Relaxed structures from a DFT study of In on Mo's site in free-standing monolayer 2H-MoTe2

They can include metastable forms and reference structures, such as a clean host or a free molecule. Learned potentials proposed many of the starting structures, and made any amorphous part.

A slab (InMo35Te72, charge +1), relaxed in rev-vdW-DF2:
108
Lattice="21.2289 0 0 -10.6145 18.3848 0 0 0 20" pbc="T T F"
Te -1.791 5.212 8.128
Te 1.791 5.208 8.136
Te -7.012 14.234 8.139
Te 7 14.229 8.136
Te -5.219 17.34 8.14
Te 5.206 17.33 8.128
Te 3.532 2.044 8.195
Te 7.085 2.041 8.195
Te 10.615 2.05 8.182
Te 14.151 2.04 8.196
Te 17.717 2.028 8.21
Te 0.002 2.308 8.157
Te 5.309 5.116 8.195
Te 8.846 5.108 8.195
Te 12.385 5.106 8.198
Te 15.924 5.11 8.196
Te -3.549 8.192 8.191
Te 0.001 8.199 8.208
Te 3.548 8.194 8.187
Te 7.081 8.168 8.183
Te 10.614 8.17 8.195
Te 14.147 8.167 8.182
Te -5.295 11.217 8.186
Te -1.764 11.241 8.183
Te 1.761 11.24 8.184
Te 5.292 11.215 8.187
Te 8.838 11.229 8.195
Te 12.389 11.228 8.195
Te -3.521 14.289 8.208
Te -0.002 14.292 8.183
Te 3.515 14.285 8.208
Te 10.611 14.303 8.194
Te -8.639 17.244 8.15
Te 8.616 17.228 8.155
Te -1.748 17.361 8.186
Te 1.746 17.362 8.191
In 21.219 0.004 9.936
Mo 10.612 0.018 10.005
Mo 5.312 3.068 9.999
Mo 8.855 3.061 10.004
Mo 12.38 3.054 10.004
Mo 15.924 3.062 10.002
Mo -1.837 3.279 9.996
Mo 1.859 3.26 9.992
Mo -3.527 6.15 10.004
Mo -0.005 6.128 10.001
Mo 7.075 6.139 10.004
Mo 10.614 6.129 10.005
Mo 14.16 6.137 10.004
Mo 3.531 6.161 10.003
Mo -1.782 9.214 10.005
Mo 1.784 9.213 10.005
Mo 5.321 9.185 10.005
Mo 8.836 9.188 10.004
Mo 12.392 9.186 10.004
Mo 15.905 9.186 10.005
Mo -7.048 12.246 10.002
Mo -3.53 12.236 10.005
Mo 3.528 12.234 10.005
Mo 7.045 12.247 10.003
Mo -0.002 12.258 10.006
Mo 10.614 12.25 9.999
Mo 8.721 15.146 9.991
Mo -8.732 15.166 9.991
Mo -5.313 15.324 9.999
Mo -1.747 15.324 10.005
Mo 1.744 15.321 10.005
Mo 5.305 15.325 10
Mo 6.857 18.336 9.996
Mo -6.886 18.365 9.991
Mo -3.515 18.366 10.003
Mo 3.524 18.365 10.003
Te 3.528 2.04 11.793
Te 7.081 2.041 11.808
Te 14.154 2.039 11.81
Te 17.721 2.026 11.786
Te 10.615 2.05 11.827
Te 0.003 2.273 11.798
Te 5.307 5.113 11.809
Te 8.845 5.108 11.814
Te 12.385 5.106 11.811
Te 15.925 5.108 11.81
Te -3.549 8.19 11.818
Te 0.001 8.194 11.8
Te 3.548 8.191 11.822
Te 7.082 8.168 11.826
Te 10.614 8.171 11.814
Te 14.146 8.167 11.827
Te -5.297 11.22 11.822
Te -1.765 11.241 11.828
Te 1.762 11.24 11.827
Te 5.295 11.217 11.823
Te 8.84 11.233 11.809
Te 12.387 11.232 11.808
Te -3.526 14.292 11.798
Te -0.003 14.293 11.828
Te 3.519 14.288 11.8
Te 10.611 14.31 11.793
Te 8.647 17.245 11.798
Te -8.671 17.262 11.801
Te -1.751 17.363 11.822
Te 1.747 17.363 11.818
Te -1.788 5.204 11.872
Te 1.788 5.196 11.862
Te -7.02 14.242 11.856
Te 7.009 14.238 11.861
Te -5.23 17.343 11.856
Te 5.213 17.332 11.872
